First-principles data

## zinc blende Ge$_{0.5}$Si$_{0.5}$, Mn substituting for Si, ordered structure, neutral charge state, 3 unpaired electrons
HSE06 results
remark: rough, as its electronic state depends on the k-points
distance from Mn to Ge (the nearest Ge): 2.48 Å
stretching force constant between Mn and Ge (the nearest Ge): 6.9 eV/Å²
distance from Mn to Ge (the 2nd to 4th nearest Ge): 2.50 Å
stretching force constant between Mn and Ge (the 2nd to 4th nearest Ge): 5.2 eV/Å²